Calculated properties

According to MACE-MPA-0 (machine-learned potential), neutral Mo on the Nb site in Nb$_2$V$_5$Mo$_5$ (C2/m) (36 atoms per supercell, pure elements as reference) has a formation energy of -0.22 eV.
At the PET-OMat-S (machine-learned potential) level, a neutral La self-interstitial in La$_3$SnO$_2$ (I4/mmm) (30 atoms per supercell, pure elements as reference) shows a formation energy of 3.21 eV.
According to HSE06, a neutral missing Ga atom (site 1 of 3) in La$_2$IrAu$_3$Ga$_4$ (P$\bar{4}$m2) (30 atoms per supercell, pure elements as reference) (remark: doubtful: it includes the strain energy of another functional's geometry) has a formation energy of 1.53 eV.
According to PBEsol, neutral Ge on the Ca site in CaGeN (P4/nmm) (24 atoms per supercell, pure elements as reference) has a formation energy of 3.64 eV.
According to r2SCAN+D4, neutral Ga on the Al site in Ga$_3$AlSe$_2$S$_2$ (P3m1) (32 atoms per supercell, pure elements as reference) (remark: doubtful: it includes the strain energy of another functional's geometry) has a formation energy of 0.47 eV.
At the PBEsol level, a neutral Al-on-Ti antisite (16-fold site) in Ti6Al7 (R-3m) (52-atom cell, Ti-rich) shows a formation energy of 1.85 eV.
At the r²SCAN level, neutral Ga on the Ag site in La$_2$AgGa$_2$ (C2/m) (30 atoms per supercell, pure elements as reference) shows a formation energy of -0.68 eV.
According to TM, a neutral missing vanadium atom in Ti$_3$VC$_2$N$_2$ (P4/mmm) (32 atoms per supercell, pure elements as reference) (remark: doubtful: it includes the strain energy of another functional's geometry) has a formation energy of 4.87 eV.
According to LDA, a neutral missing N atom (next to 4 Al) in GaAl$_3$N$_2$As$_2$ (Pm) (32 atoms per supercell, pure elements as reference) (remark: doubtful: it includes the strain energy of another functional's geometry) has a formation energy of 4.01 eV.
According to r2SCAN+rVV10, a neutral Se vacancy in Zn4S2SeTe (P-4m2) (32-atom cell, from the pure elements) has a formation energy of 4.00 eV.
At the MACE-MPA-0 (machine-learned potential) level, a neutral Co interstitial in LaCoNi (P-6m2) (24-atom cell, from the pure elements) shows a formation energy of 1.52 eV.
At the r2SCAN+SOC level, a neutral missing Nb atom in TiNb$_2$Sb (P4$_2$/mmc) (32 atoms per supercell, pure elements as reference) (remark: doubtful: it includes the strain energy of another functional's geometry) shows a formation energy of 1.74 eV.
At the r2SCAN+D3(BJ)-ATM level, neutral Sb on the In site (site 2 of 4) in ordered InP$_{0.5}$Sb$_{0.5}$ (P1) (32 atoms per supercell, pure elements as reference) (remark: doubtful) shows a formation energy of 1.85 eV.
According to SCAN+rVV10, a neutral Po self-interstitial in zinc-blende beryllium polonide (supercell of 32 atoms, under polonium-rich conditions) (remark: doubtful: it includes the strain energy of another functional's geometry) has a formation energy of 6.41 eV.
According to r²SCAN, neutral Ti on the Ag site (site 2 of 2) in K$_2$Ag$_2$TiSe$_4$ (C222) (36 atoms per supercell, pure elements as reference) has a formation energy of -0.86 eV.
According to r2SCAN+SOC, neutral Si on the Pd site (5-fold site) in Sc$_2$IrPd$_3$Si$_4$ (P$\bar{4}$m2) (40 atoms per supercell, pure elements as reference) (remark: doubtful: it includes the strain energy of another functional's geometry) has a formation energy of 1.80 eV.
According to r²SCAN, a neutral Nb vacancy in Nb4ZnSi (P4/mcc) (24-atom cell, from the pure elements) has a formation energy of 3.40 eV.
At the WC level, a neutral missing S atom (site 3 of 3) in Ni$_2$GaS$_3$ (Cc) (36 atoms per supercell, pure elements as reference) (remark: doubtful: it includes the strain energy of another functional's geometry) shows a formation energy of 3.07 eV.
According to PET-OMat-S (machine-learned potential), a neutral missing P atom in BaCuPS$_4$ (I$\bar{4}$) (28 atoms per supercell, pure elements as reference) has a formation energy of 1.74 eV.
At the PET-MAD-S 1.6 (machine-learned potential) level, a neutral Mg vacancy in MgSc2Ge2 (P4/mbm) (30-atom cell, from the pure elements) shows a formation energy of 1.47 eV.
According to HSE06, a neutral missing Se atom (site 2 of 3) in CsKSe$_5$ (Cm) (28 atoms per supercell, pure elements as reference) (remark: doubtful: it includes the strain energy of another functional's geometry) has a formation energy of 0.47 eV.
According to r²SCAN, a neutral Y-on-Ru antisite in KYRuH6 (F-43m) (72-atom cell, from the pure elements) has a formation energy of 2.50 eV.
At the r²SCAN level, a neutral Ge self-interstitial in Ge$_5$Si$_7$ (P2) (supercell of 48 atoms, under germanium-rich conditions) shows a formation energy of 4.51 eV.
At the PBEsol level, a neutral As-on-In antisite (next to 4 As) in In2Ga4P3As3 (P1) (24-atom cell, from the pure elements) shows a formation energy of 1.40 eV.